Computed values

The reaction [C2H5O]* + Mo(NtBu)2(NMe2)2 → NMe2* + [C2H5O]Mo(NtBu)2(NMe2) (Mo(NtBu)2(NMe2)2 = bis(tert-butylimido)bis(dimethylamido)molybdenum) at a full inhibitor layer of ethanol (bound by EtOH → C2H5O* + ½ H2; 6.7 per nm²), less one molecule per cell, on W (110), bare (supercell area of 1.48 nm²) was studied in r2SCAN+rVV10 (remark: an inhibitor lifts off the surface, over an unknown barrier; an unconfirmed saddle; the reference layer relaxed to a lower form), where its Bader net atomic charge of the reacting W at the saddle point equals 0.39 e, its Bader net atomic charge of the reacting O at the saddle point equals -1.15 e, its Bader net atomic charge of the reacting Mo at the saddle point equals 2.32 e and its Bader net atomic charge of the reacting N at the saddle point equals -1.11 e.